Simulation summary

| formula | symmetry | system | method | result |
|---|---|---|---|---|
| CuFeTi2O6 | R3 | Ga substituting for Ti (site 2 of 2), 1 in 8 | PBEsol | total spin moment per cell 21 μB; largest local spin magnetic moment μ_spin 3.618 μB |
| InAl2Ga3N6 | Pm | - | TPSS | theoretical bandgap 1.5 eV |